Calculated properties

formula  symmetry  functional  result
Sr3BiP  Pnma  r²SCAN+rVV10  one-dimensional r.m.s. amplitude of vibration of strontium atoms at 298 K 0.133 angstrom; one-dimensional r.m.s. amplitude of vibration of bismuth atoms at 298 K 0.134 angstrom; one-dimensional r.m.s. amplitude of vibration of phosphorus atoms at 298 K 0.105 angstrom
Ge2TeSe  R3m  r²SCAN+rVV10  one-dimensional r.m.s. amplitude of vibration of germanium atoms at 298 K 0.125 angstrom; one-dimensional r.m.s. amplitude of vibration of tellurium atoms at 298 K 0.119 angstrom; one-dimensional r.m.s. amplitude of vibration of selenium atoms at 298 K 0.125 angstrom
CaMn(CO3)2  R-3  r²SCAN+U  one-dimensional r.m.s. amplitude of vibration of calcium atoms at 298 K 0.093 angstrom; one-dimensional r.m.s. amplitude of vibration of manganese atoms at 298 K 0.089 angstrom; one-dimensional r.m.s. amplitude of vibration of carbon atoms at 298 K 0.086 angstrom; one-dimensional r.m.s. amplitude of vibration of oxygen atoms at 298 K 0.108 angstrom
B20 PtAl  P2_13  r2SCAN  one-dimensional r.m.s. amplitude of vibration of platinum atoms at 298 K 0.068 angstrom; one-dimensional r.m.s. amplitude of vibration of aluminum atoms at 298 K 0.073 angstrom
In2VTe4  P-3m1  r²SCAN+rVV10  one-dimensional r.m.s. amplitude of vibration of indium atoms at 298 K 0.129 angstrom; one-dimensional r.m.s. amplitude of vibration of vanadium atoms at 298 K 0.109 angstrom; one-dimensional r.m.s. amplitude of vibration of tellurium atoms at 298 K 0.119 angstrom
AuCu3-type YPd3  -  r2SCAN  one-dimensional r.m.s. amplitude of vibration of yttrium atoms at 298 K 0.076 angstrom; one-dimensional r.m.s. amplitude of vibration of palladium atoms at 298 K 0.082 angstrom
Zn3BeS4  P-43m  r2SCAN  one-dimensional r.m.s. amplitude of vibration of zinc atoms at 298 K 0.096 angstrom; one-dimensional r.m.s. amplitude of vibration of beryllium atoms at 298 K 0.096 angstrom; one-dimensional r.m.s. amplitude of vibration of sulfur atoms at 298 K 0.083 angstrom
Ba2ZnN2  I4/mmm  r2SCAN  one-dimensional r.m.s. amplitude of vibration of barium atoms at 298 K 0.103 angstrom; one-dimensional r.m.s. amplitude of vibration of zinc atoms at 298 K 0.103 angstrom; one-dimensional r.m.s. amplitude of vibration of nitrogen atoms at 298 K 0.128 angstrom
SrSnSiO5  C2/c  r2SCAN  one-dimensional r.m.s. amplitude of vibration of strontium atoms at 298 K 0.117 angstrom; one-dimensional r.m.s. amplitude of vibration of tin atoms at 298 K 0.062 angstrom; one-dimensional r.m.s. amplitude of vibration of silicon atoms at 298 K 0.064 angstrom; one-dimensional r.m.s. amplitude of vibration of oxygen atoms at 298 K 0.087 angstrom
V3S4  P6_3/m  r2SCAN  one-dimensional r.m.s. amplitude of vibration of vanadium atoms at 298 K 0.082 angstrom; one-dimensional r.m.s. amplitude of vibration of sulfur atoms at 298 K 0.079 angstrom
LiTbSe2  R-3m  r2SCAN  one-dimensional r.m.s. amplitude of vibration of lithium atoms at 298 K 0.205 angstrom; one-dimensional r.m.s. amplitude of vibration of terbium atoms at 298 K 0.095 angstrom; one-dimensional r.m.s. amplitude of vibration of selenium atoms at 298 K 0.095 angstrom
Sr2FeO3Cl  P4/nmm  r²SCAN+U  one-dimensional r.m.s. amplitude of vibration of strontium atoms at 298 K 0.082 angstrom; one-dimensional r.m.s. amplitude of vibration of iron atoms at 298 K 0.068 angstrom; one-dimensional r.m.s. amplitude of vibration of oxygen atoms at 298 K 0.092 angstrom; one-dimensional r.m.s. amplitude of vibration of chlorine atoms at 298 K 0.100 angstrom